When In2Ga5P7 in R3m (+4.5% uniaxial strain along [0001], other dimensions held) is calculated with r2SCAN, the mean distance to the nearest neighbour is 2.440 Å, the shortest distance from Ga to its first shell of neighbours is 2.419 Å and the longest distance from Ga to its first shell of neighbours is 2.437 Å. When Y2FeC in Immm (spins ferromagnetic) is calculated with GAM (remark: doubtful), the energy of formation is 0.24 eV/atom. When Cr3Pt4Cu in P4/mmm is calculated with PBEsol (remark: not the ground state), the volume is 13.2 Å³/atom. When LaCo6As2 in P4/mmm is calculated with BEEF-vdW, the energy of formation is -0.31 eV/atom.